Within HSE06 on r²SCAN geometries, a Zn atom (bonded to 4 O at 1.89 to 2.08 Å) in InGaZnO4 (amorphous, low density, 4.75 g/cm³) (defect-free, melt-quenched sample 3) (remark: such values missed their lab check; a learned potential made the glass; the sign means little, as η is near 1) is found to have a zinc-67 quadrupolar coupling C_Q of -22.2 MHz.